1. the gas-phase dissociative ionization e⁻ + Mn(CF3)(CO)5 → Mn(CF3)(CO)4⁺ + CO + 2 e⁻: r2SCAN-D4//ωB97X-D3(BJ) (remark: not checked against measurements; the double hybrid and the other functionals disagree; a ground state's spin is unsure) thermochemical threshold energy at 0 K 10.55 eV
2. orthorhombic MoN [Pnma, orthorhombic], interstitial helium diffusion, parallel to [010], where diffusion is fastest: PBEsol + harmonic transition-state theory on rescaled r2SCAN geometries and vibrations (remark: not checked against measurements; most of the impurity would be trapped at vacancies, so a measured diffusivity would be lower) log10 of the diffusivity in m²/s (100 °C) -21.9, log10 of the diffusivity in m²/s (400 °C) -15.0, log10 of the diffusivity in m²/s (800 °C) -11.8, activation energy of diffusion (Arrhenius slope at 400 °C) 1.14 eV, log10 of the diffusion prefactor D0 in m²/s (400 °C) -6.4
3. amorphous ZrO₂/amorphous Al₂O₃ heterostructure, Zr atom (bonded to 5 O at 2.09 to 2.22 Å and 1 Al at 3.03 Å; 2.0 Å from the defect's centre; 0.9 Å into the amorphous ZrO2 from the interface) at an O vacancy (charge -1; spin moment 1 μB; 0.1 Å into the amorphous Al2O3 from the interface) in a stack: HSE06 ΔSCF (remark: atoms' shifts narrowly missed their lab check; one small model of the interface; the mean of any spin-split line) core-level Zr 3d binding-energy shift (relative to the same atom without the defect) -1.99 eV
4. amorphous In-Ga oxide (In:Ga = 3:1), O atom (bonded to 4 In; 2.73 Å from the defect) at an O vacancy (charge 0; the missing O was bonded to 3 In and 1 Ga; nearest metals In at 1.8 Å, In at 2.0 Å, Ga at 2.1 Å, In at 2.7 Å and Ga at 3.7 Å): DFT-r2SCAN (remark: such values missed their lab check; a learned potential made the glass; it may ionize in a larger cell) quadrupole coupling C_Q of ¹⁷O 6.87 MHz, field-gradient asymmetry η 0.42
5. amorphous indium zinc oxide with an atomic In:Zn ratio of 1:1, In atom (neighbours O at 2.17, 2.20, 2.20, 2.23, 2.30 and 2.45 Å; nearest metal In at 3.03 Å), defect-free quenched configuration #5: HSE06 ΔSCF on r2SCAN geometries (remark: not checked against measurements; a learned potential made the glass) core-level In 3d binding-energy shift (relative to its element's mean in the defect-free film) 0.46 eV
6. interstitial O near the interface of SiO₂ on Si₀.₇₅Ge₀.₂₅(110) strained to Si, d = 3.3 Å from interface 1 into a-SiO₂, bonding: 2 Si (q = 0), 2 Si (q = -2): TASK (remark: one site in one model; one charge is only metastable; its rebonding leaves an atom further out short of a bond; not converged with the cell's size; the same calculation in HSE06 missed its lab check) transition level above valence band of Si0.75Ge0.25 (-1/-2) 0.87 eV
7. CdTe, point defect Ru_Cd, total magnetic moment 4 μB for q = 0 and 3 μB for q = -1: DFT-r2SCAN (remark: such values missed their lab check) emission width at 0 K (electron capture at charge 0) 0.10 eV, emission width at 0 K (hole capture at charge -1) 0.10 eV
8. gaseous NbOBr3, name: tribromooxoniobium: binary-encounter-Bethe (BEB) theory on G0W0 levels//ωB97X-D3(BJ) (remark: not checked against measurements) total electron-impact ionization cross section at 12 eV 0.349 Å², total electron-impact ionization cross section at 15 eV 3.11 Å², total electron-impact ionization cross section at 20 eV 7.68 Å², total electron-impact ionization cross section at 30 eV 13.2 Å², total electron-impact ionization cross section at 50 eV 17.2 Å², total electron-impact ionization cross section at 70 eV 17.8 Å²
9. surface step MoOCl₄* + Al* → MoOCl₃* + AlCl* on an Mo(321) slab carrying 5.4 preadsorbed Al atoms per nm², slab cell with a surface area of 1.11 nm²: optB88-vdW//rev-vdW-DF2 (remark: the same calculation in rev-vdW-DF2 missed its lab check on clean surfaces' barriers; the clean surface's value is doubtful; only an estimate, as no saddle converged) energy of the transition state less that on the clean surface, both relative to the gas 2.45 eV
10. AlN, Zr_Al-Si_Al, charge +1, spin 1/2, about C1 symmetry, nucleus: Zr with 5 N at 2.03 to 2.73 Å, part of the defect and with the most spin: DD-PBE0 on HSE06 geometries (remark: hardly checked against measurements for such a metal; the orbital term is left out, and may be large; the isotropic part lacks core polarization) axial ⁹¹Zr hyperfine coupling b (A∥ = a + 2b) 17.9 MHz
11. cubic Cu [Fm-3m, cubic], cleavage fracture on a (111) plane decorated with Ag_Cu substitutional defects, Γ_Ag = 2.01 nm⁻² (1 per 9 primitive 2D cells), cell charge q = 0, cleaved between atomic planes spaced by 2.06 Å: RPBE on rescaled r2SCAN geometries (remark: not checked against measurements) relaxed work of separation (both faces together) 2.08 J/m²
12. the reaction Al(CH3)2Cl* → Al(CH3)Cl* + CH3* on Al/Rh-terminated RhAl(110) precovered with 11.9 F per nm², 1.01 nm² cell: optB88-vdW//rev-vdW-DF2 (remark: the same calculation in rev-vdW-DF2 missed its lab check on clean surfaces' barriers; the layer has a lower arrangement that the search missed; the saddle has no imaginary mode on a rigid slab; the surface itself rearranges; the layer rearranges into a higher form than its reference, and a lower one may exist; may include a further rebuilding of the surface; it binds differently on the clean surface) energy of the transition state less that on the clean surface, both relative to the gas -0.12 eV
13. SiHCl₂* on Si-precovered Ni-terminated δ-Ni₂Si(100) (cell axes ordered b < a < c, 13.4 Si per nm²), slab cell with a surface area of 1.05 nm²: rev-vdW-DF2 (remark: this method missed its lab check on clean surfaces; the surface itself rearranges) formation energy (against HCl(g), SiH4(g) and H2(g)) -2.69 eV, change in adsorption energy from the clean surface (positive if weaker) 0.69 eV
14. hexagonal Ti [P6₃/mmc, hexagonal], bismuth diffusion via vacancies, Ti-site substitutional–vacancy pair, vacancy also on the Ti site: DFT-r2SCAN (remark: not checked against measurements) migration barrier (within the (001) plane) 0.66 eV, upper bound on the migration barrier (in all three dimensions) 0.78 eV, top of the highest hop in which the guest moves (above the lowest guest-vacancy pair) 0.44 eV, solute-vacancy binding energy (positive if they attract) 0.43 eV
15. Cl diffusion along the coincidence interface of Mo(110) with bcc Ta(110), coincidence lattice with 9:8 surface cells, θ = 19.5°, ε(Ta) = 1.1%, 1.1%: RPBE (remark: the same calculation in r2SCAN missed its lab check; an idealized interface; metastable, as the host can rebuild around the defect; an atom of the conductor has entered the other material) migration barrier of the pair of substitutional Cl and a vacancy on Mo sites (along [-111]) 4.84 eV, migration barrier of the pair of substitutional Cl and a vacancy on Mo sites (along [1-12]) 4.84 eV
16. CoSi₂(111) (Si-terminated)/WC-type TaN(0001) (N-terminated) CSL interface with S in place of Co, substitution at the most open Co site, coverage one solute per 0.86 nm², 7 and 12 surface cells matched, relative rotation 10.9°, TaN strained -2.2% and -2.2%: DFT-r2SCAN (remark: not checked against measurements; an idealized interface, with no sites tried inside the TaN; a lower structure may exist; the clean interface may be only metastable) segregation energy from a substitutional site in bulk CoSi2 (negative if bound) -0.42 eV
17. 2-atom Pd cluster on clean Si(100), p(2×2) asymmetric-dimer reconstruction, most stable structure located, not reacted with the substrate: r2SCAN+rVV10 (remark: this method missed its lab check; an atom lies within the surface; the intact adatom is only metastable) binding energy per atom against isolated adatoms (positive if bound) 0.00 eV, energy to detach one atom as an isolated adatom 0.00 eV
18. monoclinic ZrO₂ [P2₁/c, monoclinic], Nb_Zr-C_O, 0 charge state, spin-1/2, at the O site with 4 Zr neighbors at an average distance of 2.21 Å, near-C1 symmetry: PBEsol on HSE06 geometries (remark: this charge is never the stable one) net spin on all the C atoms 0.62 electrons, net spin on all the Nb atoms 0.00 electrons, net spin on all the O atoms 0.26 electrons, net spin on all the Zr atoms 0.12 electrons
19. uncovered (0001) face of ruthenium, band of the bend of CH bonded to two C and Ru (the 6th highest in wavenumber of 6 such; 2 modes per cell) at the reacting site before the step C5H5* + H* → CpH (earlier: CpH dissociates at a bond to H), 1.0 nm² per periodic cell: r2SCAN+rVV10 (remark: such values missed their lab check in r2SCAN+rVV10) harmonic wavenumber (intensity-weighted mean) 737 cm-1
20. a free-standing (110) film of 6 cation layers cut from rutile (P42/mnm) SnO2, 2×1 cell, bare, doped with 1 Zn for Sn and 1 O vacancy per 43 Å² cell, dopants in the outermost cation layer: r2SCAN+rVV10 (remark: not checked against measurements) mean effective coordination number of Zn 4.8, mean bond length of Zn 2.119 Å, mean Bader charge of Zn 1.38 e, shortest distance from Zn to O vacancy 4.84 Å, mean change in the bond vectors far from the dopants 0.01 Å
21. bare Rh(111), band of the bend of CH bonded to two C and Rh (mixed with the C-C stretch of CH bonded to two C and Rh; the highest in wavenumber of 6 such; 2 modes per cell) at the reacting site before the step C5H5* + H* → CpH (earlier: CpH dissociates at a bond to H), 1.0 nm² cell: DFT-PBEsol (remark: such values missed their lab check in r2SCAN+rVV10) harmonic wavenumber (intensity-weighted mean) 1327 cm-1
22. complex of ZrClF₃ with TiCl₃F formed when ZrF₄ and TiCl₄ exchange ligands in the gas phase, calculated as a singlet: PW6B95-D3(BJ)//ωB97X-D3(BJ) (remark: not checked against measurements) enthalpy at 298 K relative to the separated reactants -50.9 kJ/mol
23. AlCl₃* → AlCl₂* + Cl* on Al/Ni-terminated NiAl(110) with 3.2 preadsorbed CH₂CHCH₂ per nm², slab cell with a surface area of 0.94 nm²: harmonic transition-state theory on optB88-vdW//rev-vdW-DF2 (remark: the same calculation in rev-vdW-DF2 missed its lab check on clean surfaces' barriers; the surface itself rearranges; may be too fast, as any rise to the separated fragments isn't counted) log10 of the forward rate constant in s⁻¹ (200 °C) 6.9, log10 of the forward rate constant in s⁻¹ (300 °C) 7.9, log10 of the forward rate constant in s⁻¹ (400 °C) 8.6
24. c-SrTiO₃:Ta (Pm-3m) with Ta_Ti on 6.25% of Ti sites, 1.0×10²¹ cm⁻³, non-SOC calculation, ordered array of neutral impurities, host at its undoped r2SCAN lattice constants: TASK on r2SCAN geometries (remark: not checked against measurements) theoretical band gap of the undoped host 2.707 eV